At the r2SCAN+rVV10 level, BaCaAgBi in F-43m shows an electrons per atom (filled shells, Ba 5p) of 6.0, a band centre from the valence band top (filled shells, Ba 5p) of -14.08 eV, an electrons per atom (filled shells, Ag 4d) of 9.9, a band centre from the valence band top (filled shells, Ag 4d) of -4.71 eV, an electrons per atom (filled shells, Bi 6s) of 1.8 and a band centre from the valence band top (filled shells, Bi 6s) of -10.60 eV.
At the r2SCAN shifted to the HSE06 gap level, NaLa2PaO6 in R3, No. 146 shows a refractive index at 589 nm (across c) of 1.95 and a refractive index at 589 nm (along c) of 1.92.
At the DFT (r2SCAN) level, BaSr2Pt in Cc, No. 9 shows a calculated band gap of 0.00 eV.
According to DFT (r2SCAN), La2Pd3ZnP4 in P-4m2, No. 115 has a calculated band gap of 0.00 eV.
According to r2SCAN+rVV10 shifted to the HSE06 gap, CaTe2 in I4/mcm, No. 140 has a calculated onset above band gap of 1.29 eV, an onset of direct absorption at 10 per μm of 2.15 eV, a direct absorption at 589 nm of 6.5 per μm and an efficiency of an ideal solar cell 0.5 μm thick by direct absorption of 5.1 %.
At the DFT (r2SCAN) level, La4Ga2O in I4/mmm, No. 139 shows a volume of 27.8 Å³/atom.
According to DFT (r2SCAN), Mg3Ni2Si4 in C2/m, No. 12 has a shear modulus of 35.2 GPa, a Young's modulus of 94.2 GPa, a Poisson ratio of 0.34, a density of 3.62 g/cm³, a hydrostatic bulk modulus of 94.9 GPa and a universal anisotropy index of 0.58.
According to DFT (r2SCAN), Nb2Si in I4/mcm, No. 140 has a unscreened plasma energy of free electrons of 3.41 eV, a least unscreened plasma energy over polarisations of 2.98 eV, a lowest plasmon of 20.59 eV, a sunlight absorbed by an opaque piece of 42 %, a daylight through a 10 nm film of 18 % and a width of hyperbolic range of 0.00 eV.
According to DFT (r2SCAN), NbWZn4 in F-43m, No. 216 has a plasma frequency of 3.65 eV, a rms Fermi velocity of 4.34 ×10⁵ m/s and a resistivity times mean free path of 17.4 ×10⁻¹⁶ Ω m².
At the DFT (r2SCAN) level, YScRh in P21/m, No. 11 shows a unscreened plasma energy of free electrons of 2.91 eV, a least unscreened plasma energy over polarisations of 2.46 eV, a lowest plasmon of 11.35 eV, a plasmonic quality −ε1/ε2 at 633 nm of 0.13, a sunlight absorbed by an opaque piece of 48 % and a daylight through a 10 nm film of 33 %.
According to DFT (r2SCAN), Sc5P4Se in I4/m, No. 87 has a states at the Fermi level of 0.20 per eV per atom.
According to r2SCAN+rVV10 shifted to the HSE06 gap, C10H8CdCl2N2 in C2/c, No. 15 has an onset of direct absorption at 1 per μm of 3.86 eV, a calculated onset above band gap of 0.12 eV, an onset of direct absorption at 10 per μm of 3.94 eV, a direct absorption at 589 nm of 0.00 per μm and an efficiency of an ideal solar cell 0.5 μm thick by direct absorption of 0.2 %.